formula  space group  system  functional  remark  result
amorphous In-Zn oxide (In:Zn = 1:3)  -  O atom (bonded to 2 In and 2 Zn; 3.69 Å from the defect) at interstitial H (charge -1; as a hydroxyl; nearest metals Zn at 2.6 Å, In at 2.7 Å, In at 2.8 Å, Zn at 2.9 Å and Zn at 2.9 Å)  r²SCAN  such values missed their lab check; a learned potential made the glass; it may ionize in a larger cell; metals trap two of the electrons, and in HSE06 such forms are almost never as stable as charge +1  ¹⁷O C_Q -2.42 MHz; asymmetry parameter η of the electric field gradient tensor 0.36
the gas-phase reaction AgI → Ag + I  -  -  PBE0-D3(BJ)  -  length of the Ag-I bond to the dissociating ligand before dissociation 2.561 Å; Σ(Wiberg-Mayer bond orders) to the leaving ligand 0.81; relaxed force constant (1/compliance constant) of the scissile bond 139 N/m; Σq_Bader over the atoms of the leaving ligand, reactant state -0.39 e; bond snapping energy (electronic, unrelaxed fragments) 258 kJ/mol
a-TiO2 substrate with 4.1 OH per nm² after the Ru(PhEt)(Et-chd) precursor has reacted with a surface O-H group to give bound O-Ru(PhEt)(Et-chd·H)  -  reaction Ru(PhEt)(Et-chd·H)* + H2 → RuH(PhEt)* + Et-chd·H2, 1.46 nm² cell  HSE06-D3(BJ)//r2SCAN+rVV10  not checked against measurements; one patch of a glass that a learned potential made; the precursor's own reaction is doubtful  ΔEr for forming the adsorbed products from the non-interacting reactants -0.36 eV; ΔEr for non-interacting reactants going to non-interacting products 0.39 eV; ΔEr for non-interacting reactants going to non-interacting products, with the surface annealed -0.06 eV; desorption energy of the gaseous by-product 0.76 eV
B-tantala  C2/c, monoclinic  As_O defect, on the 8f site with 2 Ta neighbours at a mean 1.92 Å  HSE  the host's gap is unsure; not checked against measurements  (−/3+) charge transition level above the VBM 3.77 eV; (−/3+) charge transition level below the CBM 0.99 eV